aluminium monoxycarbide (Al₂CO) [No. 115], (001) biaxial strain, ε = +4.5% by PBEsol -> volume 11.3 Å³ per atom
ordered Ga₀.₂₅Al₀.₇₅Sb₀.₂₅As₀.₇₅ [No. 160], -2.4% [11̄00] uniaxial strain by PET-OMAD-S (machine-learned potential) -> lowest optical phonon at the zone centre (negative if imaginary) 42.94 cm⁻¹
GaPtSc [No. 187] by HSEsol+SOC (remark: without LO-TO splitting) -> highest zone-center phonon 248 cm⁻¹
GaKSiS₄ [No. 82] by r2SCAN+D3(BJ) -> volume 24.2 Å³ per atom